First-principles data

Crystal  Space group  System  Functional  Remark  Result
monoclinic ZrO2  P21/c  Ga on Zr's site next to Ga on Zr's site, in its lowest form at each charge  DFT (r2SCAN)  not checked against measurements  lowest eigenvalue of the elastic dipole tensor in charge state -2, with the Fermi level at the VBM (positive for lattice expansion) -14.1 eV; intermediate principal component of the defect elastic dipole in charge state -2, Fermi energy at the valence-band maximum, positive for a defect that expands the host -0.2 eV; maximum principal elastic dipole, charge -2, EF − E_VBM = 0 (positive for expansion) 2.6 eV
a-SiO2 (free OH areal density 1.4 nm⁻²)  -  one impact of a neutral 5 eV F atom, incident along the normal, aimed at a point 0.1 Å from the highest Si atom, on a line that passes 1.28 Å from O at the top and 1.96 Å from H 0.1 Å above the top, slab at 0 K, depths below the host's highest atom, negative above it  r²SCAN molecular dynamics  the total energy wasn't well conserved; one trajectory, not a mean; a learned potential made the glass  change in potential energy ΔU at t = 1.3 fs -0.12 eV; change in potential energy ΔU at t = 9.9 fs -0.35 eV; change in potential energy ΔU at t = 18.5 fs -0.20 eV; change in potential energy ΔU at t = 28 fs 0.89 eV; change in potential energy ΔU at t = 34 fs 1.88 eV; change in potential energy ΔU at t = 47.5 fs 1.46 eV
HfO2  Pca21  Sr on Hf's site next to Ta on Hf's site, in its lowest form at each charge  hybrid DFT (HSE06)  the supercell may bias an open shell's anisotropy; not checked against measurements  ΔE^f (q = -2, EF = Ev, hydrostatic, ΔV/V0 = -1.5%) 284 meV; ΔE^f (q = -2, EF = Ev, hydrostatic, ΔV/V0 = +1.5%) -269 meV; change in defect formation energy at -2% biaxial strain in the (001) plane for charge state -2, with the Fermi level at the VBM 392 meV; change in defect formation energy at +2% biaxial strain in the (001) plane for charge state -2, with the Fermi level at the VBM -439 meV; strain-induced shift in formation energy for charge state q = -2 with EF at the valence band maximum, uniaxial stress along [100], ε = -1% 16 meV; strain-induced shift in formation energy for charge state q = -2 with EF at the valence band maximum, uniaxial stress along [100], ε = +1% -18 meV
HCOOH* → HCO* + OH* on the Mo(110) surface with 2.3 (EtCp) nm⁻² preadsorbed  -  slab cell with a surface area of 1.75 nm²  harmonic transition-state theory on r²SCAN+rVV10//rev-vdW-DF2  the same calculation in rev-vdW-DF2 missed its lab check on clean surfaces' barriers  log10 of the forward rate coefficient in s⁻¹ at 200 °C 11.3; log10 of the forward rate coefficient in s⁻¹ at 300 °C 11.7; log10 of the forward rate coefficient in s⁻¹ at 400 °C 11.9; log10 of the reverse rate constant in s⁻¹ at 300 °C, per site at unit coverages -1.2
diamond cubic silicon  Fd-3m  substitutional thallium, in the q = -1 charge state  PBEsol (partly with r²SCAN force constants) + T-matrix  not checked against measurements  lowest resonance frequency in phonon scattering from the phase shifts, including broad resonances 1.6 THz